{"formula": "MgCN2", "sg": "R-3m, rhombohedral", "case": "As replacing N, site fraction 1/32", "xc": "SevenNet-l3i5 (machine-learned potential)", "substitution energy E_sub [eV]": 3.81}
{"formula": "Pb7S3SeTe3", "sg": "Cm", "case": "Bi substituting for Pb (site 4 of 7), 1 in 21", "xc": "DFT-PBEsol", "substitution energy E_sub [eV]": 0.90}
{"formula": "MgYSc4Se8", "sg": "R3m, rhombohedral", "case": "S replacing Se (next to 1 Mg and 3 Sc), site fraction 1/16", "xc": "DFT (r2SCAN)", "substitution energy E_sub [eV]": -0.34}
{"formula": "BaAg2Sb2", "sg": "Cmme, orthorhombic", "case": "La replacing Ba, site fraction 1/6", "xc": "hybrid DFT (HSE06)", "substitution energy E_sub [eV]": -0.04}
{"formula": "Sc4RuCu2Ga", "sg": "R-3m, rhombohedral", "case": "Si replacing Ga, site fraction 1/4", "xc": "DFT (r2SCAN)", "substitution energy E_sub [eV]": -0.14}
{"formula": "Sr5Zn6", "sg": "C2/m, monoclinic", "case": "Ga replacing Zn (site 3 of 3), site fraction 1/18", "xc": "DFT (r2SCAN)", "substitution energy E_sub [eV]": -0.48}
{"formula": "Rb3OI", "sg": "Pm-3m, cubic", "case": "Br replacing I, site fraction 1/7", "xc": "SevenNet-0 (machine-learned potential)", "substitution energy E_sub [eV]": -0.41}
{"formula": "IrNiCu2Al4", "sg": "Cmm2, orthorhombic", "case": "Co replacing Ir, site fraction 1/4", "xc": "SevenNet-l3i5 (machine-learned potential)", "substitution energy E_sub [eV]": 1.16}